First-principles data

DFT (r2SCAN) gives substitutional Ni on the Si site at a pure-edge threading dislocation (b = a) in hexagonal silicon carbide (P6₃mc, No. 186) (4H crystal, dislocation running along [0001], b = 1/3⟨11-20⟩, plane of glide (11̄00), energetically preferred core of those found, line coverage of one defect per 10.1 Å) (remark: this method missed its lab check in Si; may not be converged with the cell's size; a better reconstructed core would probably bind less) a defect–dislocation binding energy at E_F = E_V + 0.69 eV, positive for attraction of 2.74 eV and a defect–dislocation binding energy at E_F = E_V + 1.38 eV, positive for attraction of 2.53 eV.